* Ca3Cu2Si4 (space group C2/m): r2SCAN meta-GGA absorptive part of the interband relative permittivity at 0.5 eV 13, absorptive part of the interband relative permittivity at 0.75 eV 23, absorptive part of the interband relative permittivity at 1 eV 15, absorptive part of the interband relative permittivity at 1.25 eV 11, absorptive part of the interband relative permittivity at 1.5 eV 9.7, absorptive part of the interband relative permittivity at 2 eV 12
* YSc2Ru (space group Immm): r2SCAN meta-GGA absorptive part of the interband relative permittivity at 0.5 eV 38, absorptive part of the interband relative permittivity at 0.75 eV 31, absorptive part of the interband relative permittivity at 1 eV 26, absorptive part of the interband relative permittivity at 1.25 eV 25, absorptive part of the interband relative permittivity at 1.5 eV 22, absorptive part of the interband relative permittivity at 2 eV 14
* Y4Cu2AuZn (space group R-3m): r2SCAN meta-GGA absorptive part of the interband relative permittivity at 3 eV 8.5, absorptive part of the interband relative permittivity at 5 eV 6.1
* Sr2Au2Ga (space group C2/m): r2SCAN meta-GGA absorptive part of the interband relative permittivity at 3 eV 8.4, absorptive part of the interband relative permittivity at 5 eV 4.9
* NbPdPt (space group Pmmm): r2SCAN meta-GGA absorptive part of the interband relative permittivity at 0.5 eV 41, absorptive part of the interband relative permittivity at 0.75 eV 27, absorptive part of the interband relative permittivity at 1 eV 22, absorptive part of the interband relative permittivity at 1.25 eV 21, absorptive part of the interband relative permittivity at 1.5 eV 23, absorptive part of the interband relative permittivity at 2 eV 22
* PdCu2Au (space group P4/mmm): r2SCAN meta-GGA absorptive part of the interband relative permittivity at 3 eV 9.5, absorptive part of the interband relative permittivity at 5 eV 5.1
* Mg3AuAl3Ge2 (space group P-62m): r2SCAN meta-GGA absorptive part of the interband relative permittivity at 0.5 eV 8.9, absorptive part of the interband relative permittivity at 0.75 eV 9.5, absorptive part of the interband relative permittivity at 1 eV 5.0, absorptive part of the interband relative permittivity at 1.25 eV 21, absorptive part of the interband relative permittivity at 1.5 eV 31, absorptive part of the interband relative permittivity at 2 eV 38
* Sc4ZrGa5 (space group P4/mmm): r2SCAN meta-GGA absorptive part of the interband relative permittivity at 3 eV 17, absorptive part of the interband relative permittivity at 5 eV 12
* MoPt14Zn (space group P4/mmm): r2SCAN meta-GGA absorptive part of the interband relative permittivity at 3 eV 12, absorptive part of the interband relative permittivity at 5 eV 5.5
* MgRuRh6 (space group P4/mmm): r2SCAN meta-GGA absorptive part of the interband relative permittivity at 3 eV 18, absorptive part of the interband relative permittivity at 5 eV 4.9
* ordered SrIn0.5Al0.5 (space group Amm2): r2SCAN meta-GGA absorptive part of the interband relative permittivity at 3 eV 6.2, absorptive part of the interband relative permittivity at 5 eV 4.6
* BaPt2Bi2 (space group P2_1/m): r2SCAN+rVV10 absorptive part of the interband relative permittivity at 3 eV 11, absorptive part of the interband relative permittivity at 5 eV 8.3
* AgAu5Si (space group P4/mmm): r2SCAN meta-GGA absorptive part of the interband relative permittivity at 0.5 eV 77, absorptive part of the interband relative permittivity at 0.75 eV 38, absorptive part of the interband relative permittivity at 1 eV 24, absorptive part of the interband relative permittivity at 1.25 eV 19, absorptive part of the interband relative permittivity at 1.5 eV 16, absorptive part of the interband relative permittivity at 2 eV 8.7
* Zr4Zn3Al (space group P4/mmm): r2SCAN meta-GGA absorptive part of the interband relative permittivity at 3 eV 15, absorptive part of the interband relative permittivity at 5 eV 8.2
* HfPdZnAl (space group F-43m): r2SCAN meta-GGA absorptive part of the interband relative permittivity at 0.5 eV 0.03, absorptive part of the interband relative permittivity at 0.75 eV 1.0, absorptive part of the interband relative permittivity at 1 eV 15, absorptive part of the interband relative permittivity at 1.25 eV 20, absorptive part of the interband relative permittivity at 1.5 eV 31, absorptive part of the interband relative permittivity at 2 eV 14
* Pt3In2Bi (space group Cmcm): r2SCAN meta-GGA absorptive part of the interband relative permittivity at 0.5 eV 136, absorptive part of the interband relative permittivity at 0.75 eV 63, absorptive part of the interband relative permittivity at 1 eV 40, absorptive part of the interband relative permittivity at 1.25 eV 26, absorptive part of the interband relative permittivity at 1.5 eV 18, absorptive part of the interband relative permittivity at 2 eV 14